Computed values

Crystal; Case; Method; Remark; Result
Hf(NH)Cl* + H* → Hf(NH)* + HCl* on HfN(100) (Hf/N termination); -; harmonic transition-state theory on r2SCAN+rVV10//rev-vdW-DF2; "the same calculation in rev-vdW-DF2 missed its lab check on barriers; freeing the products takes more than this barrier; the path's real top is probably higher; only an estimate, as no saddle converged; a reactant or product has no intact minimum"; "log10 of the site-normalized forward rate constant in s⁻¹ at unit coverages, 200 °C -20.5; log10 of the site-normalized forward rate constant in s⁻¹ at unit coverages, 300 °C -14.4; log10 of the site-normalized forward rate constant in s⁻¹ at unit coverages, 400 °C -10.1"
AlCl4* → AlCl3* + Cl* on the Al-terminated D0₂₃ ZrAl3(110) surface; -; harmonic transition-state theory on optB88-vdW//rev-vdW-DF2; "the same calculation in rev-vdW-DF2 missed its lab check on barriers; no saddle was found on the path"; "log10 of the rate constant of the forward reaction in s⁻¹ at 200 °C 13.0; log10 of the rate constant of the forward reaction in s⁻¹ at 300 °C 13.1; log10 of the rate constant of the forward reaction in s⁻¹ at 400 °C 13.1; log10 of the backward rate constant in site⁻¹ s⁻¹ at 300 °C and unit coverages 9.0"
MoOCl4* + SiCl3* → MoOCl3* + SiCl4* step on the (110) surface of Mo5Si3 with Si termination; -; harmonic transition-state theory on RPBE//rev-vdW-DF2; "the barrier may be too low, as DFT didn't follow the whole path; a much lower path may exist"; "log10 of the site-normalized forward rate constant in s⁻¹ at unit coverages, 200 °C -4.8; log10 of the site-normalized forward rate constant in s⁻¹ at unit coverages, 300 °C -1.7; log10 of the site-normalized forward rate constant in s⁻¹ at unit coverages, 400 °C 0.4"
splitting of adsorbed CH3F into adsorbed CH3 and one fluorine adatom on the silicon-terminated (210) face of HfSi (axis lengths b < c < a); -; harmonic transition-state theory on RPBE//rev-vdW-DF2; a structure isn't fully relaxed; "log10 of the rate constant of the forward reaction in s⁻¹ at 200 °C 9.3; log10 of the rate constant of the forward reaction in s⁻¹ at 300 °C 10.1; log10 of the rate constant of the forward reaction in s⁻¹ at 400 °C 10.6; log10 of the backward rate constant in site⁻¹ s⁻¹ at 300 °C and unit coverages -3.4; log10 of the probability of reaction per surface impingement from the gas at 300 °C -4.0"
reaction Zn(C2H5)2* → Zn(C2H5)* + C2H5* on Ir(111) precovered with 2.5 Me-amd per nm²; 1.61 nm² cell, Me-amd: N,N'-dimethylacetamidinate; harmonic transition-state theory on optB88-vdW//rev-vdW-DF2; "the same calculation in rev-vdW-DF2 missed its lab check on clean surfaces' barriers; an adsorbed state may be short-lived; the saddle is mainly another motion than the bond's breaking; may be too fast, as any rise to the separated fragments isn't counted"; "log10 of the rate constant of the forward reaction in s⁻¹ at 200 °C 11.8; log10 of the rate constant of the forward reaction in s⁻¹ at 300 °C 11.9; log10 of the rate constant of the forward reaction in s⁻¹ at 400 °C 12.0"
the reaction CH3CH2I* → CH2CH2I* + H* on Mo(110) precovered with 4.5 N(CH3)2 per nm²; 1.12 nm² cell; harmonic transition-state theory on rev-vdW-DF2; "this method missed its lab check on clean surfaces' barriers; the program warned about an electronic state; the layer rearranges into a higher form than its reference, and a lower one may exist; a lower path, on which other bonds change too, may exist; may be too fast, as any rise to the separated fragments isn't counted; a reactant or product has no intact minimum"; "log10 of the rate constant of the forward reaction in s⁻¹ at 200 °C 2.7; log10 of the rate constant of the forward reaction in s⁻¹ at 300 °C 4.4; log10 of the rate constant of the forward reaction in s⁻¹ at 400 °C 5.6"
reaction AlH3(N(CH3)3)* → AlH2(N(CH3)3)* + H* on Al-terminated Al3Ta(110) precovered with 17.2 Al per nm²; A = 1.4 nm²; harmonic transition-state theory on r2SCAN+rVV10//rev-vdW-DF2; "the same calculation in rev-vdW-DF2 missed its lab check on clean surfaces' barriers; may be too fast, as any rise to the separated fragments isn't counted"; "log10 of the rate constant of the forward reaction in s⁻¹ at 200 °C 10.1; log10 of the rate constant of the forward reaction in s⁻¹ at 300 °C 10.7; log10 of the rate constant of the forward reaction in s⁻¹ at 400 °C 11.1; log10 of the probability of reaction per surface impingement from the gas at 300 °C 0.0"
reaction Ti(CH3)Cl3* → TiCl3* + CH3* on Al-terminated γ-TiAl(110) precovered with 8.8 H per nm²; A = 1.37 nm²; harmonic transition-state theory on optB88-vdW//rev-vdW-DF2; "the same calculation in rev-vdW-DF2 missed its lab check on clean surfaces' barriers; may be too fast, as any rise to the separated fragments isn't counted"; "log10 of the rate constant of the forward reaction in s⁻¹ at 200 °C 5.3; log10 of the rate constant of the forward reaction in s⁻¹ at 300 °C 6.8; log10 of the rate constant of the forward reaction in s⁻¹ at 400 °C 7.8; log10 of the reactive sticking probability at 300 °C, assuming no blocking by the layer 0.0"